Computed values

Ni<sub>8</sub>InSn<sub>8</sub>O<sub>3</sub>(BO<sub>3</sub>)<sub>15</sub> (R3, no. 146) by r2SCAN+U => ρ<sub>calc</sub> 5.29 g/cc, decomposition energy ΔE<sub>d</sub> (compound minus competing phases) 38 meV atom⁻¹
Pb5Zr5O14 (P1) by r2SCAN+U+rVV10 => formation energy per atom -2.68 eV per atom
Sr<sub>3</sub>PtZn<sub>2</sub> (Pnma, no. 62) by r2SCAN => average volume per atom 30.6 Å^3/atom
CaCdW<sub>2</sub>O<sub>8</sub> (I-4, no. 82) by HSE06 => calculated VBM–CBM gap 4.74 eV
Hf2ZrFe9 (R-3m), (10-14) surface by r2SCAN => work function Φ 3.66 eV
BeSiAsP (Cc, no. 9), tungsten at the silicon position (WSi) by the study of a defect in HSE06 (with r2SCAN's lattice and size correction) => donor ionisation energy E<sub>C</sub> − E<sub>D</sub> calculated with HSE06 1.40 eV, HSE06 acceptor ionisation energy of the defect, measured from the top of the valence band 1.55 eV, distance of the deepest charge transition level from the closer band edge, calculated with HSE06 0.30 eV
ReBe16Sn15As32 (P-4), (110) surface by r2SCAN => surface energy 0.83 J/m2
SrLaAlO<sub>4</sub> (P2<sub>1</sub>2<sub>1</sub>2<sub>1</sub>, no. 19) by PBEsol, at the ground state's structure => estimated energy of the trivalent cerium 5d state below the bottom of the conduction band 0.11 eV
LaGaSn (P3m1, no. 156) by r2SCAN+rVV10 => formation energy per atom -0.83 eV per atom
LaZnGa<sub>3</sub>(110) surface (I4mm, no. 107) by r2SCAN => work function Φ 3.68 eV
Nd<sub>2</sub>CuGe<sub>3</sub>(110) surface (Fmmm, no. 69) by r2SCAN => work function Φ 3.73 eV
Ag<sub>2</sub>HgSiTeSe<sub>3</sub>(010) surface (Cm, no. 8) by the study of adsorption in HSE06 (starting from r2SCAN+rVV10's structures) => HSE06 adsorption energy of CO -0.29 eV